First-principles data

Y6CoI10 in P-1
functional: DFT-HSE06
remark: doubtful
computed widest gap near the Fermi level: 0.756 eV

Zr4IrPt in P4/mcc, neutral Pt interstitial, 24-atom cell
functional: DFT-PBEsol
remark: doubtful: the average over energy may be far from the value at the Fermi level itself, and can even change the other way
density of states within about 0.4 eV of the Fermi level: 1.017 states/eV per atom

Ag5Al2 in R-3m
functional: vdW-DF3-opt1
remark: doubtful: it includes the strain energy of another functional's geometry
formation energy: -0.04 eV per atom

CdBr$_2$ in P6$_3$mc, nanosheet, N = 4 layers
functional: r2SCAN+D4
electron affinity: 4.04 eV

Sn$_6$AuPd$_8$ in R$\bar{3}$, (0001) face, d$_{slab}$ = 10.9 Å
functional: BEEF-vdW
work function: 4.63 eV

BaPt2Au3 in P6/mmm
functional: PET-OMAD-S (machine-learned potential)
shear modulus (Hill average): 44.72 GPa
Young's modulus (Hill average): 119.3 GPa
elastic constant C11: 149.8 GPa
elastic constant C12: 85.27 GPa
elastic constant C13: 101.8 GPa
elastic constant C33: 236.9 GPa

Al$_4$Ga$_2$P$_3$Sb$_3$ in P$\bar{4}$m2, neutral missing Al atom (VAl) (site 1 of 2), periodic cell with 24 atoms
functional: DFT-PBEsol
remark: doubtful: the moment doesn't fit the electron count, so bands are partly filled on this k-mesh
net spin moment of the cell: 0.697 μB
largest spin moment on one atom: 0.056 μB

MoW$_8$ in I4/mmm
functional: DFT-PBEsol
lowest optical phonon at the zone centre (negative if imaginary): 124.0 cm⁻¹

AuY$_2$P$_2$O in C2/m, F incorporated on the O sublattice (FO), sublattice concentration 1/6
functional: DFT-r2SCAN
substitution energy: 0.16 eV

Rh2ZnIn2 in P4/mbm
functional: DFT-PBEsol
remark: without LO-TO splitting
highest zone-center phonon: 256 cm⁻¹

Co$_2$Mg$_2$Ge in P4/mbm
functional: DFT-r2SCAN
density of states within about 0.4 eV of the Fermi level: 0.551 states/eV per atom
spin polarisation near the Fermi level: 0.41 %
largest spin moment on one atom: 0.574 μB

Ta$_3$Sr$_2$NaO$_9$ in P$\bar{3}$m1, neutral Na on the Sr site (NaSr), 30-atom cell, μ$_i$ = μ$_i$(pure element)
functional: DFT-PBEsol
formation energy: 1.31 eV